{"compound": "α-cristobalite SiO2(101) surface with 4.9 single silanol groups per nm²", "system": "C atom (in C10H10O3Sc; bonded to H, O and 2 C; one of 2 alike) of the adsorbed product of the step O-Sc(C5H5)2* + O3 → O-Sc(C5H5)(C5H5O3)* (earlier: ScCp3 binds at O-H and loses Cp as CpH), adsorbed at an areal density of 0.61/nm²", "method": "HSE06 ΔSCF on r2SCAN+rVV10 geometries", "remark": "its lab check passed, but had no case like this; the product may have lower forms", "C 1s BE (vs. E_vac of the adsorbate-free surface, one-point calibration to experiment) [eV]": 291.80}
{"compound": "pristine surface of amorphous Al2O3", "system": "C atom (in CH3O; bonded to 3 H and O) of reacted MeOH (split into CH3O (on Al) and H (on O)), adsorbed at an areal density of 0.90/nm²", "method": "r2SCAN ΔSCF on r2SCAN+rVV10 geometries", "remark": "one small patch, and a learned potential made the glass; other products may be lower", "C 1s BE (vs. E_vac of the adsorbate-free surface, one-point calibration to experiment) [eV]": 291.76}
{"compound": "amorphous HfO2 surface with OH at an areal density of 6.7 nm⁻²", "system": "C atom (in a molecule with no bond to the surface; bonded to H, N and C; one of 2 alike) of intact adsorbed pyrrole, adsorbed at an areal density of 0.84/nm²", "method": "HSE06 ΔSCF on r2SCAN+rVV10 geometries", "remark": "its lab check passed, but had no case like this; one small patch, and a learned potential made the glass", "C 1s BE (vs. E_vac of the adsorbate-free surface, one-point calibration to experiment) [eV]": 289.97}